Calculated properties

r2SCAN run on N on O's site in amorphous In-Ga-Zn oxide (In:Ga:Zn = 3:1:1), at an O site originally bonded to Ga at 1.86 Å, Zn at 2.06 Å, In at 2.34 Å, In at 2.48 Å (remark: a learned potential made the glass; not checked against measurements, and a related check on crystals missed; one site in one model) finished: O-vacancy filling reaction energy vs. ½N2 (q_empty = 0, q_filled = -1, E_F at CBM, favorable below zero) = 0.72 eV, O-vacancy filling reaction energy vs. ½N2 (q_empty = +2, q_filled = -1, E_F at CBM, favorable below zero) = 2.73 eV